[HSE06 on r2SCAN+rVV10 geometries] Na-In co-doped wurtzite ZnO with 16.7% Na and 16.7% In on the cation sites, zero stress, one Zn32Na8In8O48 SQS supercell, coherent switching path through the planar layered-hexagonal structure: computed band gap (at the transition state) = 1.77 eV
[r2SCAN + T-matrix and Boltzmann transport] rutile germanium oxide, tungsten-on-germanium substitution, q = +1, 1 unpaired spin, defect density 1e20 cm⁻³, RTA at 300 K without phonon-carrier scattering (remark: this method missed its lab check on dopants that give free carriers; the defect's scattering is probably a little low; leaves out scattering by the defect's spin or reorientation): phonon frequency (below which 50% of the heat is carried) = 4.0 THz, phonon mean free path (below which 50% of the heat is carried) = 50 nm